DFT results

Calculations on rhombohedral Y4Pt3Ag intermetallic (R-3m, No. 166) with r²SCAN yield an electrons per atom (filled shells, Y 4d) of 2.1, a band centre from the Fermi level (filled shells, Y 4d) of -2.78 eV, an electrons per atom (filled shells, Pt 5d) of 9.0, a band centre from the Fermi level (filled shells, Pt 5d) of -3.48 eV, an electrons per atom (filled shells, Ag 4d) of 9.7 and a band centre from the Fermi level (filled shells, Ag 4d) of -5.51 eV.
With r²SCAN, we obtain for orthorhombic LiLa2HO3 (Immm, No. 71) an electrons per atom (filled shells, H 1s) of 1.3 and a band centre from the valence band top (filled shells, H 1s) of -2.16 eV.
With r²SCAN+U, we obtain for Zn2V3O8 (C2/m) an electrons per atom (filled shells, Zn 3d) of 9.9, a band centre from the valence band top (filled shells, Zn 3d) of -5.45 eV, an electrons per atom (filled shells, V 3d) of 2.9, a band centre from the valence band top (filled shells, V 3d) of -3.55 eV, an electrons per atom (filled shells, O 2p) of 5.0 and a band centre from the valence band top (filled shells, O 2p) of -3.92 eV.
With r²SCAN, we obtain for cubic Cu8TeS5 (F-43m, No. 216) an electrons per atom (filled shells, S 3p) of 4.9 and a band centre from the Fermi level (filled shells, S 3p) of -4.14 eV.
With r²SCAN+rVV10, we obtain for triclinic PbC12N4H10Cl2 (P-1, No. 2) an electrons per atom (filled shells, Pb 6s) of 2.0, a band centre from the valence band top (filled shells, Pb 6s) of -5.67 eV, an electrons per atom (filled shells, Pb 6p) of 1.0, a band centre from the valence band top (filled shells, Pb 6p) of -2.57 eV, an electrons per atom (filled shells, C 2p) of 2.7 and a band centre from the valence band top (filled shells, C 2p) of -5.28 eV.
With r²SCAN+rVV10, we obtain for triclinic C5H8Cl8N6O4P6 (P-1, No. 2) an electrons per atom (filled shells, O 2p) of 4.6, a band centre from the valence band top (filled shells, O 2p) of -3.99 eV, an electrons per atom (filled shells, N 2p) of 4.3, a band centre from the valence band top (filled shells, N 2p) of -2.63 eV, an electrons per atom (filled shells, Cl 3p) of 5.2 and a band centre from the valence band top (filled shells, Cl 3p) of -2.64 eV.
Calculations on orthorhombic Cs3AuPb4 intermetallic (Pmmn, No. 59) with r²SCAN yield an electrons per atom (filled shells, Cs 5p) of 6.0, a band centre from the valence band top (filled shells, Cs 5p) of -9.85 eV, an electrons per atom (filled shells, Au 5d) of 9.7, a band centre from the valence band top (filled shells, Au 5d) of -3.78 eV, an electrons per atom (filled shells, Pb 6s) of 1.7 and a band centre from the valence band top (filled shells, Pb 6s) of -7.81 eV.
With r²SCAN+rVV10, we obtain for orthorhombic Ni2Se2BrCl (Pmm2, No. 25) an electrons per atom (filled shells, Ni 3d) of 8.6, a band centre from the Fermi level (filled shells, Ni 3d) of -2.63 eV, an electrons per atom (filled shells, Se 4p) of 4.3, a band centre from the Fermi level (filled shells, Se 4p) of -3.83 eV, an electrons per atom (filled shells, Br 4p) of 5.3 and a band centre from the Fermi level (filled shells, Br 4p) of -3.43 eV.
With r²SCAN, we obtain for Gd3Mg3PtGe2 (P-62m) an electrons per atom (filled shells, Gd 5d) of 2.3, a band centre from the Fermi level (filled shells, Gd 5d) of -2.06 eV, an electrons per atom (filled shells, Gd 4f) of 7.0, a band centre from the Fermi level (filled shells, Gd 4f) of -5.38 eV, an electrons per atom (filled shells, Pt 5d) of 9.2 and a band centre from the Fermi level (filled shells, Pt 5d) of -3.29 eV.
Calculations on monoclinic lutetium yttrium oxide Lu11Y5O24 (C2, No. 5) with r²SCAN yield an electrons per atom (filled shells, Lu 5d) of 1.2, a band centre from the valence band top (filled shells, Lu 5d) of -2.42 eV, an electrons per atom (filled shells, Lu 4f) of 14, a band centre from the valence band top (filled shells, Lu 4f) of -1.54 eV, an electrons per atom (filled shells, Y 4d) of 1.2 and a band centre from the valence band top (filled shells, Y 4d) of -2.45 eV.
Calculations on triclinic C14H12BrN5O2 (P-1, No. 2) with r²SCAN+rVV10 yield an electrons per atom (filled shells, N 2p) of 3.5, a band centre from the valence band top (filled shells, N 2p) of -5.46 eV, an electrons per atom (filled shells, Br 4p) of 5.7 and a band centre from the valence band top (filled shells, Br 4p) of -0.64 eV.
With r²SCAN, we obtain for hexagonal titanium (P63/mmc, No. 194) an electrons per atom (filled shells, Ti 3d) of 2.9 and a band centre from the Fermi level (filled shells, Ti 3d) of -1.30 eV.
Calculations on MnTi3Se6 (R-3) with r²SCAN yield an electrons per atom (filled shells, Mn 3d) of 5.4, a band centre from the Fermi level (filled shells, Mn 3d) of -3.51 eV, an electrons per atom (filled shells, Ti 3d) of 2.7, a band centre from the Fermi level (filled shells, Ti 3d) of -2.84 eV, an electrons per atom (filled shells, Se 4p) of 4.6 and a band centre from the Fermi level (filled shells, Se 4p) of -3.58 eV.
Calculations on monoclinic Ca2Cu2Ga3 intermetallic (C2/m, No. 12) with r²SCAN yield an electrons per atom (filled shells, Cu 3d) of 9.7, a band centre from the Fermi level (filled shells, Cu 3d) of -3.58 eV, an electrons per atom (filled shells, Ga 4s) of 1.3, a band centre from the Fermi level (filled shells, Ga 4s) of -6.45 eV, an electrons per atom (filled shells, Ga 4p) of 2.8 and a band centre from the Fermi level (filled shells, Ga 4p) of -2.90 eV.
Calculations on orthorhombic palladium rhodium telluride PdRhTe (Pnma, No. 62) with r²SCAN yield an electrons per atom (filled shells, Pd 4d) of 9.3, a band centre from the Fermi level (filled shells, Pd 4d) of -2.73 eV, an electrons per atom (filled shells, Rh 4d) of 8.4, a band centre from the Fermi level (filled shells, Rh 4d) of -2.67 eV, an electrons per atom (filled shells, Te 5s) of 1.7 and a band centre from the Fermi level (filled shells, Te 5s) of -12.91 eV.
Calculations on monoclinic strontium zinc germanide Sr3Zn2Ge4 (C2/m, No. 12) with r²SCAN yield an electrons per atom (filled shells, Zn 3d) of 10, a band centre from the Fermi level (filled shells, Zn 3d) of -7.88 eV, an electrons per atom (filled shells, Ge 4s) of 1.6, a band centre from the Fermi level (filled shells, Ge 4s) of -8.86 eV, an electrons per atom (filled shells, Ge 4p) of 3.7 and a band centre from the Fermi level (filled shells, Ge 4p) of -2.68 eV.
Calculations on orthorhombic yttrium palladium silicide Y2PdSi3 (Fmmm, No. 69) with r²SCAN yield an electrons per atom (filled shells, Y 4d) of 2.1, a band centre from the Fermi level (filled shells, Y 4d) of -2.61 eV, an electrons per atom (filled shells, Pd 4d) of 9.3, a band centre from the Fermi level (filled shells, Pd 4d) of -4.09 eV, an electrons per atom (filled shells, Si 3p) of 3.0 and a band centre from the Fermi level (filled shells, Si 3p) of -3.58 eV.
Calculations on tetragonal calcium iridium phosphide CaIr4P3 (P4/mmm, No. 123) with r²SCAN yield an electrons per atom (filled shells, Ir 5d) of 8.0, a band centre from the Fermi level (filled shells, Ir 5d) of -4.13 eV, an electrons per atom (filled shells, P 3p) of 3.5 and a band centre from the Fermi level (filled shells, P 3p) of -6.56 eV.
Calculations on rhombohedral potassium silver cadmium bromide K3Ag3CdBr8 (R-3m, No. 166) with r²SCAN+rVV10 yield an electrons per atom (filled shells, K 3p) of 6.0, a band centre from the valence band top (filled shells, K 3p) of -12.73 eV, an electrons per atom (filled shells, Ag 4d) of 9.9, a band centre from the valence band top (filled shells, Ag 4d) of -1.82 eV, an electrons per atom (filled shells, Cd 4d) of 10 and a band centre from the valence band top (filled shells, Cd 4d) of -7.70 eV.
Calculations on tetragonal iridium aluminum germanide IrAl4Ge (I41/amd, No. 141) with r²SCAN yield an electrons per atom (filled shells, Ge 4p) of 3.2 and a band centre from the Fermi level (filled shells, Ge 4p) of -3.70 eV.
Calculations on NbW3Fe8 (P3m1) with r²SCAN yield an electrons per atom (filled shells, Nb 4d) of 4.4, a band centre from the Fermi level (filled shells, Nb 4d) of -2.41 eV, an electrons per atom (filled shells, W 5d) of 5.1, a band centre from the Fermi level (filled shells, W 5d) of -2.49 eV, an electrons per atom (filled shells, Fe 3d) of 6.7 and a band centre from the Fermi level (filled shells, Fe 3d) of -2.76 eV.
Calculations on cubic Ti6GaSn intermetallic (Pm-3, No. 200) with r²SCAN yield an electrons per atom (filled shells, Sn 5s) of 1.3, a band centre from the Fermi level (filled shells, Sn 5s) of -8.34 eV, an electrons per atom (filled shells, Sn 5p) of 3.3 and a band centre from the Fermi level (filled shells, Sn 5p) of -3.07 eV.
Calculations on trigonal thallium chromium bromide TlCr2Br6 (P-31m, No. 162) with r²SCAN+U+rVV10 yield an electrons per atom (filled shells, Tl 6s) of 2.0, a band centre from the Fermi level (filled shells, Tl 6s) of -4.91 eV, an electrons per atom (filled shells, Tl 6p) of 0.8, an electrons per atom (filled shells, Cr 3d) of 4.6, a band centre from the Fermi level (filled shells, Cr 3d) of -3.21 eV and an electrons per atom (filled shells, Br 4p) of 5.4.
With r²SCAN, we obtain for Nb2CAs MAX phase an electrons per atom (filled shells, As 4p) of 3.6 and a band centre from the Fermi level (filled shells, As 4p) of -4.06 eV.